Calculated properties

Mo(NH2)Cp2 adsorbed on Mo/N-terminated β-Mo2N(001); RPBE//rev-vdW-DF2 (remark: the same calculation in rev-vdW-DF2 missed its lab check); energy of formation from Mo(s), CH4(g), NH3(g) and H2(g) 12.32 eV
SiBr2CH3/Mo(110) adsorption system; RPBE//rev-vdW-DF2 (remark: the same calculation in rev-vdW-DF2 missed its lab check; some starts fell apart, so it may be short-lived); formation energy referenced to gas-phase CH4, SiH4, HBr and H2 -0.79 eV